Calculated properties

When dual cation-doped m-ZrO₂ (P21/c) with La on 6.25% and Al on 6.25% of cation sites and charge-compensating vacancies on 3.12% of O sites (no applied stress, one SQS realization with cell contents Zr₂₈La₂Al₂O₆₂) is calculated with HSE06 on r2SCAN+rVV10 geometries (remark: not checked against measurements), the calculated E_g (counting any defect levels) is 5.17 eV.
We ran HSE06 on r2SCAN+rVV10 geometries on wurtzite ZnO with Be on 8.33% of the cation sites ((0001) film at 0% biaxial strain, one quasi-random Zn44Be4O48 cell) (remark: this method missed its lab check) and found that its calculated E_g (counting any defect levels) is 2.81 eV.